Task: estimate the hybrid DFT (HSE06) result for Au4Ag3 (010) (space group Immm, orthorhombic) (thickness t = 10.2 Å).
Answer: work function 4.5 eV

Task: estimate the r2SCAN+SOC result for the (110) surface of ScAuAgGa (space group F-43m) (4.6 Å film).
Answer: work function 4.1 eV

Q: What does HISS give for a slab model of the (110) surface of SrCaAuAg (around 8 angstroms thick, outermost silver swapped out for zinc)?
A: The work function is 2.7 eV.

Q: What does DFT-PBEsol give for ZrRuCoGa (110) (space group F-43m, cubic) (thickness t = 8.6 Å)?
A: The work function is 4.2 eV.

Q: What does DFT-PBEsol give for MgPt2Zn2Ga2 (11-20) (space group R-3m, rhombohedral) (thickness t = 8.6 Å)?
A: The work function is 4.5 eV.

Task: estimate the hybrid DFT (HSE06) result for Hf2Zr2CN (100) (space group Cmmm, orthorhombic) (thickness t = 7.5 Å).
Answer: work function 3.4 eV

Task: estimate the DFT (r2SCAN) result for La2PdAs (110) (space group Cmcm, orthorhombic) (thickness t = 8.1 Å).
Answer: work function 2.3 eV

Q: What does DFT-PBEsol give for SrGa6 (101) (space group P4/nbm, tetragonal) (thickness t = 11.9 Å) (remark: doubtful: the cells may differ in a second way, such as a distortion that only some of them made, so their differences needn't come from the stated change)?
A: The work function is 3.6 eV.

Q: What does r2SCAN+SOC give for the (010) surface of Ti4W (space group P21/m) (4.6 Å film)?
A: The work function is 4.4 eV.

Task: estimate the MS-B86bl result for the (10-11) surface of Ir4Ni (space group R-3m) (9.3 Å film).
Answer: work function 5.1 eV

Q: What does r2SCAN+SOC give for Zr5Al3 (101) (space group I4/mcm, tetragonal) (thickness t = 12.0 Å)?
A: The work function is 3.7 eV.
Experiment gives Zr5Al3 (phase not stated) a work function of 3 eV (1550 K, approximate).

Task: estimate the BLYP result for hcp aluminium (10-11) (thickness t = 10.9 Å).
Answer: work function 3.4 eV
In the lab, Al (phase not stated) shows a work function of 4.28 eV (electrode, literature value used for barrier calculation).